| crystal | symmetry | system | functional | remark | result |
|---|---|---|---|---|---|
| HfTiNbSi6 | Imm2 | (110) surface, 9.1 Å film | DFT (PBEsol) | - | density of electronic states g(E) within roughly 0.2 eV on either side of the Fermi level 0.527 states/eV per atom |
| Pd₂BaP₄ | I4/mmm | O substitutional on P (O_P), 1 out of 16 | r2SCAN meta-GGA | - | density of electronic states g(E) within roughly 0.4 eV on either side of the Fermi level 0.239 states/eV per atom |
| (1 1 0)-oriented Fe₂WV surface | P4/mmm | 5.8 Å thick film | DFT-LDA | - | density of electronic states g(E) within roughly 0.2 eV on either side of the Fermi level 1.246 states/eV per atom; spin polarization around the Fermi energy -8.04 %; maximum atom-resolved spin moment 0.275 μ_B |
| Ti3Rh2Pt2 | C2/m | Al substituting for Pt, 1 in 8 | MACE-MPA-0 (machine-learned potential) | - | substitution energy E_sub 0.36 eV |
| Sr₂BN₂F | Pnma | In substitutional on Sr (In_Sr) (9-fold site), 1 out of 16 | DFT (PBEsol) | - | theoretical max. energy gap near EF 1.590 eV; theoretical energy gap between occupied and unoccupied states 0.444 eV |
| Ca2Rh3Pt | R-3m | Ag substituting for Rh, 1 in 12 | OFR2 | - | density of electronic states g(E) within roughly 0.4 eV on either side of the Fermi level 0.709 states/eV per atom |
| (0 0 1)-oriented PtY₂ surface | Pnma | 8.7 Å thick film | DFT (PBEsol) | - | electron work function 2.88 eV |
| Al₂CuPt₂MnTi₂ | P4̄m2 | Ge substitutional on Al (Ge_Al), 1 out of 8 | r2SCAN meta-GGA | - | substitution energy E_sub 1.43 eV |
| Zr₃SSe₅ | P31m | nanosheet, 1L | r2SCAN+D3(BJ) | - | cleavage energy Ecl 0.34 J/m^2 |
| NiPtSr₂O₆ | R3̄ | Na substitutional on Sr (Na_Sr), 1 out of 6 | HSE06 hybrid DFT | - | density of electronic states g(E) within roughly 0.4 eV on either side of the Fermi level 0.399 states/eV per atom |
| RbCrCl3 | C2/c | (100) surface, 12.0 Å film | r2SCAN+rVV10 | not the ground state | theoretical energy gap 1.00 eV |
| (101̄0)-oriented Ag₆CaSr₂ surface | P6/mmm | 14.1 Å thick film | SCAN+rVV10 | - | density of electronic states g(E) within roughly 0.2 eV on either side of the Fermi level 0.330 states/eV per atom |
| ScCu5Ga6Si | P1 | middle pair | MACE-MPA-0 (machine-learned potential) | - | binding energy Eb of the defect pair (negative for attraction) -0.109 eV |
| Ni₄PdLa₂Sb₃ | P4̄m2 | neutral Ni on the Sb site (Ni_Sb) (4-fold site), 30-atom supercell | HSE06 hybrid DFT | - | density of electronic states g(E) within roughly 0.4 eV on either side of the Fermi level 0.531 states/eV per atom |
| scandium(III) selenide (Sc₂Se₃) | R3̄ | neutral Sc self-interstitial (Scᵢ), Sc-rich case, periodic cell with 40 atoms | r2SCAN meta-GGA | - | defect formation enthalpy ΔHf -1.70 eV |
| barium metaniobate (BaNb₂O₆) | Pbam | Pb substitutional on Nb (Pb_Nb), x_Pb = 25% | r2SCAN+rVV10 | - | maximum atom-resolved spin moment 0.288 μ_B |